We ran r2SCAN with HSE06 band edges on Si in an interstitial position (Si_{i}) in B-O5Ta2 [C2/c] (remark: further charges may be stable) and found that its E_ZPL (hole capture, initial charge +3) is 3.70 eV, its reorganization energy for hole capture by the q = +3 defect is 0.97 eV, its mean phonon energy of the q → q + 1 hole-capture transition with q = +3 is 79 meV, its lower bound on the Huang–Rhys factor S for hole capture in charge state +3 is 12.2, its classical hole capture barrier from the configuration coordinate diagram (initial charge +3) is 1.93 eV and its PL band maximum ħω_max for radiative capture of a VBM hole in charge state +3 is 2.73 eV.
When NiO6ScSr3(010) surface [C2/c] (terminated by 2 Sr, with 2 O beneath) is calculated with r2SCAN+U, the vertical relaxation of surface strontium (negative towards the centre of the slab) is -0.21 Å.
We ran r2SCAN+rVV10 with HSE06 band edges on H in an interstitial position (H_{i}) in Cd2HgS2Se [Cmc21] (in the growth limit that most favours this defect) and found that its formation energy at the VBM for charge state +1 is 0.33 eV, its formation energy at the VBM for charge state 0 is 1.71 eV and its formation energy at the VBM for charge state -1 is 3.69 eV.
When the (100) surface of BaNiF4 [Cmc21] (ending in half a plane of BaNiF4 over BaNiF4, from the bulk band edges) is calculated with r2SCAN+U, the electron affinity (EA) is 1.1 eV.
We ran HSE on the (001) surface of Pd2P2O7 [C2/c] (ending in half a plane of Pd over 2 O, from the bulk band edges) and found that its electron affinity (EA) is 5.4 eV.
We ran DD-RSH-CAM on O vacancy in BaGeOF4 [Pbcm] (remark: further charges may be stable) and found that its (2+/0) CTL above the VBM is 5.12 eV, its (2+/0) CTL below the CBM is 4.18 eV, its (0/2−) CTL above the VBM is 6.92 eV and its (0/2−) CTL below the CBM is 2.38 eV.
When Zn on In's site in Ag2ZnIn2S5 [Cm] (site 2a at 0.81 0 0.8) is calculated with DD-RSH-CAM, the (0/1−) CTL above the VBM is 0.11 eV and the (0/1−) CTL below the CBM is 1.59 eV.
We ran r²SCAN on Ge2In2O7(331) surface [Fd-3m] (O-terminated, with O and In3GeO4 beneath and, on the other side, terminated by 2 O, with O beneath) and found that its surface energy γ̄ (mean of top and bottom surfaces) is 1.54 J/m² and its mean tensile surface stress τ (in-plane average) is 3.6 N/m.